Computed values

- (11-20) hexagonal MgCuP surface [P6₃mc, #186], 7.9 Å film: r²SCAN+rVV10 EA 2.98 eV